Simulation summary

We ran r2SCAN on TiGeO4 (space group I-4) and found that its total magnetic moment per atom is 0.00 μ_B/atom.
We ran r2SCAN on CaCdSi2O6 (space group C2/c) and found that its E_form is -2.80 eV atom⁻¹.